amorphous SiO2 with 4.1 OH per nm², etch step (*O)3SiF + HF(g) → (*O)2SiF2 + *OH (HF breaking the Si-O back bond), at a site where one Si atom starts bonded to F at 1.59, O at 1.60, O at 1.63, O at 1.63 Å, 1.45 nm² cell; r2SCAN+rVV10 (remark: one patch of a glass that a learned potential made; one site of one small amorphous model; the reference surface relaxed to a lower form; the surface is metastable, as it has a lower form); length of the newly formed Si-F bond in the product 1.58 Å; length of the newly formed O-H bond in the product 0.96 Å
Si(111) with one F bonded to every outermost Si atom, etch step (*Si)3SiF + F2(g) → (*Si)2SiF2 + *SiF (F2 breaking the Si-Si back bond), surface unit cell of 1.15 nm²; r2SCAN+rVV10; length of the new Si-F bond in the product (shorter of two) 1.60 Å; length of the new Si-F bond in the product (longer of two) 1.66 Å